formula, symmetry, case, functional, remark, workfunction [eV]
Al₃Ag₇, "Pmm2, orthorhombic", "(110) face, film thickness 7.1 Å", DFT (r2SCAN), -, 4.48
SnAg₄Se₅, -, "(001)-cut slab, ~8 Å thick, outermost Sn replaced by Zr", DFT-LDA, -, 5.43
BaPd2SnSb, P4/nmm, "(100) surface, 7.0 Å film", MS-PBEl, -, 3.39
Mn₅V₄Nb, "P4/mmm, tetragonal", "(101) face, film thickness 5.6 Å", DFT (r2SCAN), -, 3.94
In₆Pd₂Rh, "P-3m1, trigonal", "(11-20) face, film thickness 8.9 Å", DFT (r2SCAN), -, 4.27
ZnCu₅Mg₄, "P4/mmm, tetragonal", "(110) face, film thickness 4.4 Å", DFT (r2SCAN), -, 3.57
HgIn₆Te₄, "P-1, triclinic", "(110) face, film thickness 12.1 Å", HSE12, doubtful: this k-mesh is coarse for a metal, 4.42
Sn₃TaSSe₇, "Pm, monoclinic", "2D sheet, 2-layer", BEEF-vdW, -, 5.59
Pt₂Fe₃, "I4/mmm, tetragonal", "(001) face, film thickness 9.2 Å", DFT (PBEsol), -, 4.61
Al₂Ni₂Ru₃Ti₃, "Amm2, orthorhombic", "(010) face, film thickness 8.3 Å", hybrid DFT (HSE06), -, 4.58
La4YSn3, I4/mcm, "(100) surface, 12.4 Å film", DFT (PBEsol), -, 3.20
CoLa₂Ba, "R3m, rhombohedral", "(11-20) face, film thickness 4.1 Å", vdW-DF-cx, -, 1.47
iron monosilicide (FeSi), -, "(110)-cut slab, ~14 Å thick, outermost Fe replaced by Mn", TASK, doubtful, 4.23
Zn₆Ir₃Mg₂, -, "(100)-cut slab, thickness ≈ 9 Å, indices referred to the ordered cell", hybrid DFT (HSE06), -, 3.93
Al₃NiRh₂Zr₂Hf, "Amm2, orthorhombic", "(010) face, film thickness 6.1 Å", vdW-DF3-opt1, -, 3.86
MoTaO₄, "Cmmm, orthorhombic", "(100) face, film thickness 13.9 Å", DFT (PBEsol), -, 4.35
IrRh2Pt, P4/mmm, "(110) surface, 7.6 Å film", HSEsol+SOC, -, 5.52
AlCu₂Ba, "Pmmn, orthorhombic", "(010) face, film thickness 13.9 Å", r2SCAN+D4, -, 3.36
Sn₄Ni₂Pt, "R-3m, rhombohedral", "(0001) face, film thickness 8.9 Å", HISS, doubtful, 3.89
Zr₂Se₃Te, "Cm, monoclinic", "2D sheet, 2-layer", rVV10, -, 5.18
CuMo, "P4/mmm, tetragonal", "(110) face, film thickness 5.4 Å", MS1, -, 4.13
copper dioxide (CuO₂), "R-3m, rhombohedral", "2D sheet, 1-layer slab", r2SCAN+D3(BJ), -, 7.77
SnNiSc, "P-62m, hexagonal", "(10-10) face, film thickness 6.2 Å", hybrid DFT (HSE06), -, 3.70
Zn₆Ca₅Sr, "Cmmm, orthorhombic", "(010) face, film thickness 7.8 Å", rev-vdW-DF2, -, 3.30